Compound	Space group	Method	Remark	Highest zone-center phonon [cm⁻¹]
Cu2TeSe	P-6m2	MACE-MPA-0 (machine-learned potential)	doubtful: it relaxed to a cell whose proportions differ from the given one's by over 8%; without LO-TO splitting	137